At the r2SCANh level, triclinic Zn$_{16}$PbGe$_8$Si$_7$N$_{32}$ (P1, No. 1) shows a calculated band gap with spin-orbit coupling of 3.34 eV, a density of 5.86 g/cm³ and an energy above competing phases of 46 meV/atom.